Relaxed structures from a DFT study of Te on As's site at the As core of the Frank partial of vacancy type in GaAs (F-43m)

They can include metastable forms and reference structures, such as a clean host or a free molecule. Learned potentials proposed many of the starting structures, and made any amorphous part.

The defect in the dipole's cell (As307Ga308Te, charge +1), relaxed in r2SCAN:
616
Lattice="21.3215 -21.2769 -1.8854 20.0624 21.2769 1.9412 0 0 16.0337" pbc="T T T"
As 23.966 -11.872 0.05
Ga 26.283 -11.036 0.029
As 26.29 -8.58 0.032
Ga 28.536 -7.611 0.008
As 33.068 -7.448 0.032
Ga 7.861 -6.653 0.043
As 28.513 -5.204 0.022
Ga 24.011 -4.543 0.04
As 7.905 -4.182 0.032
Ga 30.557 -3.88 0.035
Ga 10.269 -3.659 -0.035
As 35.281 -3.734 0.05
Ga 3.352 -2.955 0.03
As 24.105 -2.109 0.038
Ga 29.545 -1.697 0.034
Ga 26.368 -1.223 0.021
Ga 12.692 -0.82 0.046
As 3.497 -0.47 0.043
As 37.711 -0.356 0.049
As 19.105 -18.344 0.091
Ga 21.489 -17.579 0.094
As 21.58 -15.117 0.072
Ga 23.934 -14.335 0.06
Ga 16.944 -14.105 0.076
As 17 -11.64 0.069
Ga 19.345 -10.952 0.064
Ga 12.429 -10.412 0.076
As 19.379 -8.501 0.061
As 12.446 -7.956 0.088
Ga 21.701 -7.755 0.052
Ga 14.814 -7.402 0.058
Ga 35.275 -6.259 0.052
As 21.71 -5.31 0.051
As 14.849 -4.966 0.059
Ga 17.197 -4.342 0.065
Ga 37.64 -2.851 0.055
As 17.259 -1.919 0.088
Ga 19.574 -1.174 0.067
Te 12.583 1.732 0.859
Ga 9.45 7.595 1.804
As 7.349 6.197 1.942
As 14.092 7.661 1.925
As 9.525 10.048 1.88
Ga 11.683 11.344 1.914
Ga 27.448 -14.28 2.039
As 27.469 -11.781 2.041
Ga 29.679 -10.611 2.02
As 29.758 -8.151 2.033
Ga 25.149 -7.765 2.039
Ga 31.893 -6.779 2.041
As 25.152 -5.314 2.041
Ga 27.411 -4.385 2.026
As 31.89 -4.271 2.04
As 4.504 -3.834 2.033
Ga 6.892 -3.17 2.035
Ga 34.057 -2.934 2.047
As 27.729 -1.955 2.029
Ga 23.002 -1.248 2.047
As 7.172 -0.65 2.025
As 34.067 -0.307 2.04
Ga 4.806 0.321 2.022
Ga 31.876 0.992 2.029
As 22.994 1.179 2.044
Ga 25.302 1.955 2.031
As 4.962 2.823 2.012
As 32.157 3.474 2.021
Ga 7.359 3.624 2.022
Ga 34.541 4.028 2.023
As 25.302 4.361 2.022
As 18.54 4.527 2.045
Ga 27.648 4.926 2.019
Ga 20.832 5.307 2.026
As 34.651 6.515 2.012
As 27.725 7.359 2.004
As 20.847 7.745 1.993
Ga 30.103 7.86 2.007
Ga 23.162 8.481 1.997
Ga 16.341 8.59 1.965
As 30.123 10.317 1.998
As 23.187 10.923 1.982
As 16.307 11.03 1.95
Ga 25.526 11.601 1.988
Ga 18.615 11.869 1.965
As 25.559 14.048 1.978
As 18.638 14.324 1.955
Ga 20.978 15.105 1.966
As 21.045 17.565 1.959
As 22.677 -18.406 2.103
Ga 17.936 -17.493 2.094
As 25.112 -15.144 2.068
As 18.061 -15.014 2.08
Ga 20.42 -14.278 2.078
As 20.477 -11.815 2.067
As 13.546 -11.341 2.07
Ga 22.812 -11.044 2.056
Ga 15.898 -10.723 2.073
As 22.84 -8.586 2.053
As 15.923 -8.272 2.073
As 8.957 -7.572 2.055
Ga 18.27 -7.629 2.066
Ga 11.308 -6.979 2.063
As 18.298 -5.19 2.07
As 11.322 -4.491 2.071
Ga 20.612 -4.456 2.058
Ga 13.731 -4.138 2.069
As 20.694 -2.019 2.061
As 13.712 -1.732 2.097
Ga 16.097 -1.089 2.074
Ga 38.95 0.454 2.051
As 16.267 1.307 2.117
Ga 18.543 2.099 2.066
Ga 13.986 5.272 2.144
As 11.552 4.767 2.534
As 12.737 1.507 3.549
As 10.842 6.9 3.666
Ga 12.896 8.29 3.907
As 12.891 10.72 3.924
As 15.149 14.252 3.944
As 17.504 17.599 3.948
As 19.97 20.877 3.949
Ga 26.27 -11.035 4.047
As 26.28 -8.577 4.047
As 12.448 -7.944 4.045
Ga 28.511 -7.577 4.029
As 33.074 -7.465 4.043
As 28.498 -5.181 4.038
Ga 24.015 -4.545 4.048
Ga 30.555 -3.877 4.042
As 35.282 -3.736 4.049
Ga 3.352 -2.959 4.029
Ga 29.544 -1.696 4.017
Ga 26.372 -1.229 4.044
As 3.501 -0.474 4.002
Ga 1.16 0.398 3.997
As 30.536 0.5 4.038
Ga 35.36 0.514 4.036
As 26.4 1.151 4.045
Ga 21.87 2.021 4.049
As 35.617 3.045 4.032
Ga 3.742 3.656 3.998
As 28.737 4.117 4.043
As 21.917 4.454 4.037
Ga 31.125 4.477 4.037
Ga 24.225 5.194 4.042
Ga 17.44 5.356 4.048
As 31.21 6.935 4.017
Ga 33.574 7.476 4.019
As 24.272 7.623 4.001
As 17.441 7.786 3.989
Ga 26.613 8.274 3.987
Ga 19.739 8.59 3.999
As 26.641 10.708 3.986
As 19.749 11.037 3.976
Ga 29.016 11.244 4
Ga 15.132 11.777 3.953
Ga 22.076 11.798 3.984
As 22.12 14.254 3.973
Ga 24.473 14.968 3.983
Ga 17.468 15.131 3.957
Ga 19.872 18.4 3.958
As 19.106 -18.345 4.102
Ga 21.49 -17.582 4.107
As 21.578 -15.119 4.085
Ga 23.931 -14.339 4.076
Ga 16.943 -14.11 4.082
As 23.958 -11.875 4.063
As 17 -11.645 4.074
Ga 19.345 -10.953 4.071
Ga 12.436 -10.399 4.059
As 19.381 -8.503 4.068
Ga 21.703 -7.757 4.058
Ga 14.813 -7.381 4.082
Ga 7.855 -6.644 4.059
Ga 35.276 -6.262 4.058
As 21.713 -5.311 4.059
As 14.841 -4.942 4.096
Ga 17.191 -4.332 4.074
As 7.894 -4.169 4.063
Ga 37.639 -2.85 4.063
As 24.107 -2.111 4.052
As 17.249 -1.91 4.065
Ga 19.566 -1.168 4.054
As 37.71 -0.354 4.054
As 19.569 1.263 4.095
Ga 15.066 2.131 4.055
As 8.533 2.621 4.051
As 15.173 4.518 4.096
Ga 10.261 -3.659 4.178
Ga 12.687 -0.819 4.161
Ga 8.239 0.115 4.151
Ga 10.979 3.153 4.285
As 10.335 -1.239 4.82
Ga 28.615 1.828 4.799
Ga 9.546 7.338 5.794
As 9.595 9.883 5.832
As 7.34 6.154 5.903
As 13.992 7.535 5.941
Ga 11.684 11.317 5.927
As 27.485 -11.799 6.037
Ga 29.712 -10.662 5.958
As 29.772 -8.185 6.004
Ga 31.891 -6.778 6.038
Ga 27.409 -4.375 6.046
As 31.889 -4.267 6.046
As 4.467 -3.85 6.042
As 27.748 -1.949 6.045
As 34.127 -0.338 6.049
Ga 4.662 0.341 6.032
Ga 31.935 0.87 6.039
Ga 25.227 1.914 6.039
As 4.944 2.824 6.003
As 32.154 3.41 6.03
Ga 7.36 3.609 6.027
Ga 34.526 4.018 6.034
As 25.343 4.342 6.028
Ga 27.674 5.061 6.025
Ga 20.813 5.296 6.043
As 34.648 6.506 6.025
As 27.71 7.458 6.012
As 20.858 7.737 5.999
Ga 30.107 7.88 6.015
Ga 16.251 8.522 5.983
Ga 23.171 8.482 6.003
As 30.131 10.333 6.007
As 23.188 10.923 5.99
As 16.283 10.983 5.963
Ga 25.532 11.583 5.997
Ga 18.593 11.846 5.976
As 25.559 14.036 5.99
As 18.628 14.308 5.964
Ga 20.97 15.097 5.973
As 21.043 17.559 5.963
As 22.688 -18.405 6.116
Ga 17.933 -17.492 6.102
As 25.132 -15.145 6.076
As 18.058 -15.013 6.089
Ga 20.416 -14.277 6.086
Ga 27.485 -14.304 6.05
As 20.475 -11.814 6.076
As 13.536 -11.32 6.077
Ga 22.808 -11.041 6.067
Ga 15.897 -10.736 6.077
As 22.839 -8.583 6.063
As 15.925 -8.29 6.074
Ga 25.146 -7.76 6.051
As 8.971 -7.577 6.061
Ga 18.268 -7.632 6.073
Ga 11.356 -7.102 6.077
As 25.152 -5.31 6.053
As 18.292 -5.195 6.075
As 11.408 -4.672 6.084
Ga 20.606 -4.462 6.063
Ga 13.744 -4.028 6.103
Ga 6.833 -3.169 6.065
Ga 34.072 -2.95 6.054
As 20.663 -2.027 6.066
Ga 22.976 -1.259 6.053
Ga 16.208 -1.039 6.086
As 6.921 -0.635 6.087
Ga 38.959 0.452 6.059
As 22.947 1.168 6.05
As 16.072 1.365 6.145
Ga 18.403 2.113 6.084
As 18.511 4.538 6.072
Ga 13.897 5.092 6.084
As 13.862 -1.583 6.15
As 12.1 3.455 6.401
As 10.378 -1.192 7.344
Ga 28.616 1.829 7.272
As 10.699 6.874 7.847
Ga 12.827 8.21 7.939
As 12.873 10.669 7.937
Ga 26.282 -11.036 8.044
As 26.289 -8.579 8.049
Ga 28.536 -7.611 8.023
As 33.069 -7.451 8.049
As 28.512 -5.204 8.038
As 7.913 -4.173 8.048
Ga 10.276 -3.625 7.985
Ga 3.352 -2.956 8.048
Ga 26.368 -1.223 8.038
Ga 8.332 0.21 7.965
Ga 1.158 0.399 8.036
As 30.534 0.5 8.038
As 26.402 1.156 8.033
As 8.582 2.829 8.048
As 35.616 3.042 8.038
Ga 3.761 3.656 8.008
As 28.736 4.124 8.012
As 21.925 4.452 8.04
Ga 31.125 4.478 8.018
Ga 24.23 5.193 8.015
As 31.21 6.936 8.018
Ga 33.571 7.49 8.023
As 24.27 7.622 8.013
As 17.448 7.782 7.983
Ga 26.611 8.272 8.033
Ga 19.743 8.586 7.992
As 26.638 10.705 8.012
As 19.749 11.033 7.981
Ga 29.01 11.243 8.01
Ga 15.111 11.761 7.958
Ga 22.074 11.793 7.99
As 15.143 14.245 7.952
As 22.11 14.247 7.981
Ga 24.459 14.957 7.988
Ga 17.464 15.129 7.964
As 17.505 17.599 7.956
Ga 19.878 18.403 7.965
As 19.994 20.88 7.957
As 19.104 -18.344 8.108
Ga 21.488 -17.579 8.111
As 21.579 -15.117 8.089
Ga 23.933 -14.335 8.077
Ga 16.944 -14.106 8.093
As 23.965 -11.872 8.066
As 17.001 -11.641 8.085
Ga 19.345 -10.951 8.08
Ga 12.429 -10.411 8.093
As 19.379 -8.501 8.076
As 12.446 -7.955 8.104
Ga 21.7 -7.755 8.068
Ga 14.814 -7.401 8.074
Ga 7.863 -6.645 8.06
Ga 35.274 -6.26 8.068
As 21.71 -5.309 8.067
As 14.85 -4.968 8.077
Ga 24.01 -4.543 8.056
Ga 17.195 -4.333 8.081
Ga 30.556 -3.881 8.051
As 35.281 -3.735 8.067
Ga 37.64 -2.851 8.072
As 24.105 -2.109 8.053
As 17.25 -1.913 8.103
Ga 29.545 -1.698 8.051
Ga 19.565 -1.173 8.083
Ga 12.697 -0.6 8.108
As 3.496 -0.47 8.06
As 37.711 -0.356 8.066
Ga 35.36 0.512 8.061
As 19.575 1.258 8.055
Ga 21.873 2.019 8.056
As 15.113 4.522 8.12
Ga 17.39 5.354 8.08
Ga 14.955 2.12 8.234
Ga 10.713 4.375 8.175
As 12.598 1.734 8.883
Ga 9.464 7.578 9.807
As 14.092 7.66 9.942
As 9.529 10.035 9.893
Ga 11.682 11.34 9.929
Ga 27.449 -14.282 10.049
Ga 29.679 -10.612 10.028
As 29.758 -8.152 10.047
Ga 27.411 -4.385 10.042
As 4.504 -3.835 10.049
Ga 6.892 -3.169 10.05
As 27.729 -1.955 10.046
As 7.171 -0.653 10.039
Ga 4.809 0.32 10.039
Ga 31.875 0.992 10.046
Ga 25.304 1.955 10.048
As 4.965 2.821 10.028
As 32.156 3.474 10.037
Ga 7.367 3.615 10.033
Ga 34.541 4.028 10.04
As 25.303 4.362 10.039
Ga 27.648 4.927 10.036
Ga 20.83 5.307 10.042
As 7.355 6.19 9.957
As 34.651 6.514 10.029
As 27.725 7.36 10.021
As 20.846 7.745 10.009
Ga 30.103 7.861 10.024
Ga 23.162 8.482 10.013
Ga 16.338 8.589 9.98
As 30.123 10.318 10.015
As 23.187 10.924 9.999
As 16.308 11.028 9.967
Ga 25.527 11.604 10.005
Ga 18.614 11.868 9.981
As 25.561 14.052 9.994
As 18.637 14.323 9.972
Ga 20.977 15.105 9.983
As 21.044 17.564 9.976
As 22.677 -18.406 10.119
Ga 17.936 -17.492 10.111
As 25.112 -15.144 10.084
As 18.061 -15.014 10.097
Ga 20.42 -14.278 10.094
As 20.477 -11.815 10.084
As 27.469 -11.782 10.056
As 13.547 -11.342 10.086
Ga 22.812 -11.043 10.072
Ga 15.899 -10.725 10.088
As 22.84 -8.586 10.069
As 15.925 -8.276 10.086
Ga 25.149 -7.765 10.056
As 8.958 -7.571 10.071
Ga 18.271 -7.629 10.082
Ga 11.308 -6.975 10.078
Ga 31.893 -6.78 10.056
As 25.152 -5.314 10.057
As 18.299 -5.191 10.083
As 11.325 -4.489 10.082
Ga 20.612 -4.456 10.074
As 31.89 -4.272 10.057
Ga 13.732 -4.125 10.078
Ga 34.057 -2.934 10.064
As 20.696 -2.019 10.074
As 13.709 -1.728 10.081
Ga 23.002 -1.248 10.062
Ga 16.086 -1.079 10.092
As 34.067 -0.307 10.057
Ga 38.951 0.454 10.069
As 22.998 1.179 10.058
As 16.262 1.313 10.102
Ga 18.529 2.098 10.076
As 18.541 4.526 10.059
Ga 13.992 5.269 10.143
As 11.568 4.756 10.561
As 12.742 1.496 11.401
As 10.845 6.892 11.682
Ga 12.893 8.288 11.92
As 12.89 10.718 11.94
Ga 28.511 -7.578 12.044
Ga 3.353 -2.959 12.045
Ga 29.543 -1.695 12.034
As 3.503 -0.475 12.019
Ga 1.161 0.398 12.014
Ga 15.038 2.122 12.022
As 35.616 3.045 12.048
Ga 3.743 3.656 12.012
As 31.21 6.934 12.033
Ga 33.574 7.475 12.036
As 24.273 7.624 12.017
As 17.44 7.783 12.004
Ga 26.613 8.275 12.004
Ga 19.738 8.59 12.015
As 26.641 10.709 12.003
As 19.749 11.037 11.992
Ga 29.015 11.245 12.016
Ga 15.131 11.776 11.969
Ga 22.076 11.798 12
As 15.149 14.252 11.96
As 22.12 14.254 11.989
Ga 24.473 14.968 12
Ga 17.467 15.131 11.973
As 17.503 17.599 11.965
Ga 19.872 18.4 11.975
As 19.97 20.876 11.966
As 19.106 -18.345 12.118
Ga 21.491 -17.582 12.123
As 21.578 -15.119 12.101
Ga 23.931 -14.339 12.091
Ga 16.943 -14.111 12.099
As 23.958 -11.875 12.08
As 17 -11.645 12.091
Ga 19.345 -10.953 12.088
Ga 26.27 -11.035 12.061
Ga 12.436 -10.401 12.075
As 26.281 -8.577 12.063
As 19.381 -8.503 12.085
As 12.449 -7.946 12.058
Ga 21.703 -7.757 12.075
As 33.074 -7.463 12.059
Ga 14.815 -7.388 12.095
Ga 7.856 -6.643 12.075
Ga 35.276 -6.261 12.074
As 21.713 -5.311 12.076
As 28.498 -5.181 12.054
As 14.846 -4.951 12.096
Ga 24.015 -4.545 12.065
Ga 17.195 -4.335 12.088
As 7.898 -4.168 12.078
Ga 30.555 -3.877 12.058
As 35.281 -3.736 12.066
Ga 37.639 -2.85 12.08
As 24.107 -2.111 12.069
As 17.257 -1.914 12.071
Ga 19.571 -1.17 12.068
Ga 26.372 -1.229 12.061
Ga 12.697 -0.797 12.128
As 37.71 -0.354 12.07
As 30.536 0.5 12.055
Ga 35.359 0.514 12.053
As 26.401 1.151 12.062
As 19.577 1.261 12.097
Ga 21.875 2.021 12.062
As 8.545 2.614 12.063
As 28.737 4.117 12.059
As 15.174 4.51 12.101
As 21.918 4.454 12.052
Ga 31.124 4.477 12.054
Ga 24.226 5.195 12.059
Ga 17.439 5.353 12.061
Ga 10.266 -3.658 12.185
Ga 8.242 0.112 12.162
Ga 11.013 3.083 12.248
As 10.35 -1.236 12.822
Ga 28.615 1.828 12.817
Ga 9.537 7.349 13.792
As 9.591 9.892 13.845
As 7.338 6.156 13.917
Ga 11.684 11.32 13.941
Ga 29.71 -10.657 13.974
As 29.771 -8.182 14.02
Ga 4.664 0.341 14.049
As 4.946 2.824 14.016
As 32.153 3.41 14.046
Ga 7.361 3.611 14.03
As 25.344 4.343 14.045
Ga 27.674 5.061 14.041
As 34.648 6.506 14.042
As 13.992 7.538 13.957
As 27.71 7.458 14.028
As 20.86 7.738 14.015
Ga 30.106 7.88 14.031
Ga 16.254 8.524 13.997
Ga 23.172 8.483 14.02
As 30.131 10.333 14.023
As 23.189 10.924 14.006
As 16.283 10.985 13.979
Ga 25.533 11.583 14.013
Ga 18.594 11.847 13.992
As 25.56 14.037 14.007
As 18.628 14.308 13.981
Ga 20.97 15.097 13.989
As 21.043 17.559 13.98
As 22.689 -18.405 14.131
Ga 17.934 -17.492 14.119
As 25.131 -15.145 14.092
As 18.058 -15.012 14.106
Ga 20.416 -14.277 14.103
Ga 27.483 -14.301 14.065
As 20.475 -11.814 14.094
As 27.484 -11.797 14.053
As 13.536 -11.321 14.093
Ga 22.808 -11.041 14.084
Ga 15.897 -10.736 14.095
As 22.839 -8.584 14.08
As 15.925 -8.29 14.091
Ga 25.147 -7.76 14.068
As 8.971 -7.58 14.076
Ga 18.268 -7.634 14.09
Ga 11.357 -7.109 14.09
Ga 31.891 -6.777 14.055
As 25.152 -5.31 14.07
As 18.294 -5.197 14.09
As 11.411 -4.679 14.092
Ga 20.607 -4.463 14.081
Ga 27.41 -4.376 14.063
As 31.889 -4.266 14.062
Ga 13.752 -4.052 14.101
As 4.468 -3.849 14.059
Ga 6.834 -3.173 14.08
Ga 34.072 -2.95 14.071
As 20.666 -2.027 14.081
As 27.747 -1.949 14.062
As 13.886 -1.606 14.103
Ga 22.979 -1.259 14.07
Ga 16.234 -1.055 14.1
As 6.927 -0.637 14.103
As 34.127 -0.338 14.066
Ga 38.958 0.452 14.076
Ga 31.935 0.871 14.056
As 22.947 1.168 14.067
As 16.095 1.351 14.101
Ga 25.227 1.914 14.056
Ga 18.427 2.114 14.084
Ga 34.526 4.018 14.051
As 18.514 4.539 14.085
Ga 13.905 5.096 14.079
Ga 20.817 5.297 14.058
As 12.062 3.512 14.389
As 10.354 -1.223 15.348
Ga 28.616 1.83 15.29
As 10.676 6.922 15.862
Ga 8.319 0.226 15.986
Ga 3.763 3.657 16.022
As 28.736 4.124 16.029
Ga 31.125 4.478 16.035
Ga 24.23 5.193 16.032
As 31.21 6.936 16.034
Ga 33.571 7.49 16.04
As 24.27 7.622 16.03
As 17.452 7.792 15.999
Ga 12.833 8.218 15.955
Ga 26.611 8.271 16.05
Ga 19.749 8.59 16.009
As 12.872 10.674 15.953
As 26.637 10.704 16.029
As 19.751 11.035 15.998
Ga 29.01 11.241 16.026
Ga 15.112 11.763 15.974
Ga 22.076 11.794 16.007
As 15.143 14.247 15.969
As 22.111 14.248 15.997
Ga 24.46 14.957 16.004
Ga 17.464 15.129 15.981
As 17.505 17.6 15.973
Ga 19.878 18.403 15.982
As 19.994 20.88 15.974
Ga 1.158 0.4 16.052
As 30.535 0.5 16.055
Ga 35.36 0.512 16.078
As 26.401 1.156 16.05
As 19.573 1.257 16.07
Ga 21.873 2.018 16.073
As 8.573 2.849 16.063
As 35.616 3.042 16.055
As 21.925 4.452 16.057
As 15.115 4.562 16.135
Ga 17.408 5.368 16.096
Ga 15.161 2.173 16.204
Ga 10.669 4.452 16.161
